First-principles data

- monoclinic Ga$_{2}$GeO$_{5}$ in #14: r²SCAN+rVV10 magnetic moment 0.0 μB per atom
- ScCdIn2 in P4/mmm, (110) surface: r²SCAN+rVV10 γ$_{surf}$ 1.3 J/m2
- CrB-type ScGa(111) slab: DFT (r2SCAN) γ$_{surf}$ 1.2 J/m2
- trigonal NaLiZnTe$_{2}$ in #156: G0W0 with spin-orbit coupling theoretical bandgap energy 2.2 eV
- orthorhombic Ba$_{5}$Sb$_{4}$ in #64: DFT (r2SCAN) theoretical bandgap energy 0.5 eV
- BiSc4Te3 in I4/mmm: r²SCAN+rVV10 ρ 6.27 g/cc, signed distance to the hull of all other phases (positive above) 56 meV/atom, cohesive energy E$_{c}$ 4.55 eV per atom, D(E$_{F}$) 0.62 per eV per atom
- trigonal Ti$_{2}$In in #164: DFT (r2SCAN) magnetic moment 0.3 μB per atom
- Zn3WN4 in Pmn21, (120) surface: DFT (r2SCAN) γ$_{surf}$ 1.1 J/m2
- wolframite-type manganese tungsten oxide(0 1 0) surface: r²SCAN+U ionization potential (IP) 6.0 eV
- tetragonal NbRh$_{4}$Pt$_{4}$(110) slab in #139: DFT (r2SCAN) γ$_{surf}$ 2.1 J/m2
- double perovskite Ca$_{2}$TiSiO$_{6}$: hybrid DFT (HSE06) theoretical bandgap energy 4.1 eV
- orthorhombic ScNiSn(101) slab in #62, without spin polarization: DFT (r2SCAN) work function Φ 3.7 eV